compound, case, method, remark, result
bare Cu(110) surface, "ordered monolayer of the carboxylic acid C7H6O2 (R-COOH → RCOO* + ½ H2, R = phenyl), 1-molecule cell, 3.72 molecules/nm²", rev-vdW-DF2, this kind of calculation missed its lab check; such changes were mostly too negative; a thicker slab binds a little more weakly, Φ_coated − Φ_uncoated -0.50 eV
clean TiN(100) surface, "ordered monolayer of the alcohol C12H26O (R-OH → RO* + ½ H2, R = dodecyl), 1-molecule cell, 3.74 molecules/nm²", optB88-vdW on rev-vdW-DF2 geometries, this kind of calculation missed its lab check; such changes were mostly too negative; noisy by about 0.05 eV, Φ_coated − Φ_uncoated 0.03 eV
"bare tetragonal SrTiO3(001), TiO2-ended", "ordered monolayer of the amine C18H39N (R-NH2 → RNH2*, R = octadecyl), 3-molecule cell, 4.95 molecules/nm²", BEEF-vdW on rev-vdW-DF2 geometries, this kind of calculation missed its lab check; such changes were mostly too negative, "change in work function after coating, taken as the vacuum-level step with band bending neglected -2.67 eV"
bare Al(111) surface, "ordered monolayer of the phosphonic acid C6H7O3P (R-PO(OH)2 → RPO3H* + ½ H2, R = phenyl), 2-molecule cell, 4.15 molecules/nm²", rev-vdW-DF2, this kind of calculation missed its lab check; such changes were mostly too negative; a thicker slab binds a little more weakly, Φ_coated − Φ_uncoated -1.91 eV
clean TiC(100) surface, "ordered monolayer of the amine C8H19N (R-NH2 → RNH2*, R = octyl), 2-molecule cell, 4.29 molecules/nm²", BEEF-vdW on rev-vdW-DF2 geometries, this kind of calculation missed its lab check; such changes were mostly too negative, Φ_coated − Φ_uncoated -2.12 eV
bare wurtzite ZnO(10-10), "ordered monolayer of the thiol C11H24OS (R-SH → RS* + H*, R = 11-hydroxyundecyl, H* on a surface anion), 4.47 molecules per nm², 3 per cell", BEEF-vdW on rev-vdW-DF2 geometries, this kind of calculation missed its lab check; such changes were mostly too negative, "change in work function after coating, taken as the vacuum-level step with band bending neglected -0.78 eV"
bare Co(0001), "ordered monolayer of the sulfonic acid C6H6O3S (R-SO3H → RSO3* + ½ H2, R = phenyl), 3.81 molecules per nm², 2 per cell", rev-vdW-DF2, this kind of calculation missed its lab check; such changes were mostly too negative, Φ_coated − Φ_uncoated -2.61 eV
clean RuO₂(110) surface, "ordered monolayer of the amine C8H19N (R-NH2 → RNH2*, R = octyl), 2-molecule cell, 3.4 molecules/nm²", optB88-vdW on rev-vdW-DF2 geometries, "this kind of calculation missed its lab check; r2SCAN+rVV10's magnetism here may be an artefact; such changes were mostly too negative; noisy by about 0.05 eV; without spin, though the layer may be magnetic", Φ_coated − Φ_uncoated -1.89 eV
clean NiAl(110) surface, "ordered monolayer of the thiol C11H24OS (R-SH → RS* + ½ H2, R = 11-hydroxyundecyl), 2-molecule cell, 3.46 molecules/nm²", BEEF-vdW on rev-vdW-DF2 geometries, this kind of calculation missed its lab check; such changes were mostly too negative, Φ_coated − Φ_uncoated -1.39 eV
clean GaN(10-10) surface, "ordered monolayer of the alcohol C4H10O (R-OH → RO* + H*, R = butyl, H* on a surface anion), 2-molecule cell, 2.43 molecules/nm²", BEEF-vdW on rev-vdW-DF2 geometries, this kind of calculation missed its lab check; such changes were mostly too negative, "change in work function after coating, taken as the vacuum-level step with band bending neglected -0.40 eV"
bare Rh(111) surface, "ordered monolayer of the amine C18H39N (R-NH2 → RNH2*, R = octadecyl), 1-molecule cell, 5.36 molecules/nm²", BEEF-vdW on rev-vdW-DF2 geometries, this kind of calculation missed its lab check; such changes were mostly too negative, Φ_coated − Φ_uncoated -3.30 eV
clean AlN(10-10) surface, "ordered monolayer of the amine C6H7N (R-NH2 → RNH2*, R = phenyl), 1-molecule cell, 3.24 molecules/nm²", optB88-vdW on rev-vdW-DF2 geometries, "this kind of calculation missed its lab check; such changes were mostly too negative; protons moved, so the layer isn't quite the equation's product", "change in work function after coating, taken as the vacuum-level step with band bending neglected -0.80 eV"
bare rutile TiO2(110), "ordered monolayer of the amine C18H39N (R-NH2 → RNH2*, R = octadecyl), 5.23 molecules per nm², 2 per cell", rev-vdW-DF2, this kind of calculation missed its lab check; sensitive to the slab's thickness; such changes were mostly too negative; not every molecule is bonded to the surface, "change in work function after coating, taken as the vacuum-level step with band bending neglected -1.66 eV"
hydroxylated α-phase Al₂O₃ (1-102) bearing 4.1/nm² terminal OH and 4.1/nm² bridging OH, "ordered monolayer of the aminosilane C22H49NSi (O-H* + R-SiMe2(NMe2) → O-SiMe2R* + HNMe2, R = octadecyl), 2-molecule cell, 2.74 molecules/nm²", optB88-vdW on rev-vdW-DF2 geometries, this kind of calculation missed its lab check; such changes were mostly too negative, "change in work function after coating, taken as the vacuum-level step with band bending neglected 0.15 eV"
bare monoclinic ZrO2(001), "ordered monolayer of the amine C18H39N (R-NH2 → RNH2*, R = octadecyl), 2.48 molecules per nm², 2 per cell", optB88-vdW on rev-vdW-DF2 geometries, this kind of calculation missed its lab check; such changes were mostly too negative; the surface may rebuild to a lower form; includes a rearrangement of the surface, "change in work function after coating, taken as the vacuum-level step with band bending neglected -1.54 eV"
pristine (010) surface of β-Ga₂O₃, "ordered monolayer of the thiol C6H6S (R-SH → RS* + H*, R = phenyl, H* on a surface anion), 2-molecule cell, 2.91 molecules/nm²", rev-vdW-DF2, this kind of calculation missed its lab check; such changes were mostly too negative, "change in work function after coating, taken as the vacuum-level step with band bending neglected -1.08 eV"
clean MgO(100) surface, "ordered monolayer of the carboxylic acid C9H18O2 (R-COOH → RCOO* + H*, R = octyl, H* on a surface anion), 2-molecule cell, 4.55 molecules/nm²", r²SCAN+rVV10 on rev-vdW-DF2 geometries, this kind of calculation missed its lab check; such changes were mostly too negative, "change in work function after coating, taken as the vacuum-level step with band bending neglected 1.09 eV"
bare rutile SnO2(110), "ordered monolayer of the amine C4H11N (R-NH2 → RNH2*, R = butyl), 3.11 molecules per nm², 2 per cell", rev-vdW-DF2, this kind of calculation missed its lab check; sensitive to the slab's thickness; such changes were mostly too negative, "change in work function after coating, taken as the vacuum-level step with band bending neglected -2.40 eV"
bare Ag(111) surface, "ordered monolayer of the alkyne C6H10 (R-C≡CH → RCC* + ½ H2, R = butyl), 2-molecule cell, 5.56 molecules/nm²", BEEF-vdW on rev-vdW-DF2 geometries, this kind of calculation missed its lab check; such changes were mostly too negative, Φ_coated − Φ_uncoated -1.54 eV
clean RuAl(110) surface, "ordered monolayer of the thiol C6HF5S (R-SH → RS* + ½ H2, R = pentafluorophenyl), 2-molecule cell, 3.19 molecules/nm²", BEEF-vdW on rev-vdW-DF2 geometries, this kind of calculation missed its lab check; r2SCAN+rVV10's magnetism here may be an artefact; such changes were mostly too negative, Φ_coated − Φ_uncoated 0.41 eV
bare Pt(111) surface, "ordered monolayer of the phosphonic acid C12H27O3P (R-PO(OH)2 → RPO3* + H2, R = dodecyl), 1-molecule cell, 5 molecules/nm²", rev-vdW-DF2, this kind of calculation missed its lab check; such changes were mostly too negative, Φ_coated − Φ_uncoated -1.78 eV
bare Ni(111) surface, "ordered monolayer of the phosphonic acid C18H39O3P (R-PO(OH)2 → RPO3* + H2, R = octadecyl), 1-molecule cell, 4.81 molecules/nm²", BEEF-vdW on rev-vdW-DF2 geometries, this kind of calculation missed its lab check; such changes were mostly too negative, Φ_coated − Φ_uncoated -0.98 eV
bare Au(111) surface, "ordered monolayer of the alcohol C18H38O (R-OH → RO* + ½ H2, R = octadecyl), 2-molecule cell, 3.92 molecules/nm²", BEEF-vdW on rev-vdW-DF2 geometries, this kind of calculation missed its lab check; such changes were mostly too negative; without the herringbone reconstruction, Φ_coated − Φ_uncoated -0.61 eV
bare Ir(111) surface, "ordered monolayer of the amine C4H11N (R-NH2 → RNH2*, R = butyl), 1-molecule cell, 3.93 molecules/nm²", BEEF-vdW on rev-vdW-DF2 geometries, this kind of calculation missed its lab check; such changes were mostly too negative, Φ_coated − Φ_uncoated -3.03 eV
bare W(110) surface, "ordered monolayer of the thiol C18H38S (R-SH → RS* + ½ H2, R = octadecyl), 1-molecule cell, 3.54 molecules/nm²", rev-vdW-DF2, this kind of calculation missed its lab check; such changes were mostly too negative, Φ_coated − Φ_uncoated -2.11 eV
bare rutile GeO2(110), "ordered monolayer of the carboxylic acid C7H6O2 (R-COOH → RCOO* + H*, R = phenyl, H* on a surface anion), 3.74 molecules per nm², 2 per cell", r²SCAN+rVV10 on rev-vdW-DF2 geometries, this kind of calculation missed its lab check; sensitive to the slab's thickness; such changes were mostly too negative, "change in work function after coating, taken as the vacuum-level step with band bending neglected -2.89 eV"
bare Pd(111) surface, "ordered monolayer of the thiol C12H26S (R-SH → RS* + ½ H2, R = dodecyl), 1-molecule cell, 3.81 molecules/nm²", BEEF-vdW on rev-vdW-DF2 geometries, this kind of calculation missed its lab check; r2SCAN+rVV10's magnetism here may be an artefact; such changes were mostly too negative, Φ_coated − Φ_uncoated -1.42 eV
pristine (001) surface of β-Mo₂N, "ordered monolayer of the thiol C12H26S (R-SH → RS* + ½ H2, R = dodecyl), 1-molecule cell, 5.54 molecules/nm²", r²SCAN+rVV10 on rev-vdW-DF2 geometries, this kind of calculation missed its lab check; r2SCAN+rVV10's magnetism here may be an artefact; such changes were mostly too negative, Φ_coated − Φ_uncoated -0.58 eV
"bare WC(0001), ending in W", "ordered monolayer of the amine C12H27N (R-NH2 → RNH2*, R = dodecyl), 3.9 molecules per nm², 2 per cell", BEEF-vdW on rev-vdW-DF2 geometries, this kind of calculation missed its lab check; such changes were mostly too negative, Φ_coated − Φ_uncoated -2.54 eV
bare Ti(0001) surface, "ordered monolayer of the phosphonic acid C18H39O3P (R-PO(OH)2 → RPO3H* + ½ H2, R = octadecyl), 1-molecule cell, 3.37 molecules/nm²", r²SCAN+rVV10 on rev-vdW-DF2 geometries, "this kind of calculation missed its lab check; r2SCAN+rVV10's magnetism here may be an artefact; such changes were mostly too negative; a packing with broken molecules is lower, so the layer may not last; without spin, though the layer may be magnetic", Φ_coated − Φ_uncoated -2.14 eV
(001) face of bare monoclinic HfO₂, "ordered monolayer of the thiol C6HF5S (R-SH → RS* + H*, R = pentafluorophenyl, H* on a surface anion), 2-molecule cell, 3.79 molecules/nm²", rev-vdW-DF2, this kind of calculation missed its lab check; such changes were mostly too negative; the surface may rebuild to a lower form, "change in work function after coating, taken as the vacuum-level step with band bending neglected 0.51 eV"
hexagonal 4H-SiC(0001) with one OH per top-layer Si, "ordered monolayer of the silanetriol C11H26O3Si (O-H* + R-Si(OH)3 → O-Si(OH)2R* + H2O, R = undecyl), 2-molecule cell, 4.88 molecules/nm²", r²SCAN+rVV10 on rev-vdW-DF2 geometries, "this kind of calculation missed its lab check; on the hexagonally stacked one of this polytype's two terraces; such changes were mostly too negative; the silanes aren't cross-linked; the uncoated slab has two close forms, which differ in work function", "change in work function after coating, taken as the vacuum-level step with band bending neglected 0.69 eV"